Computed values

When C4Ti3V in R-3m, #166 (spin-orbit: if heavy) is calculated with anisotropic Eliashberg theory in r2SCAN, the anisotropic Eliashberg T_c (r2SCAN, with any spin-orbit correction) is 2.9 K.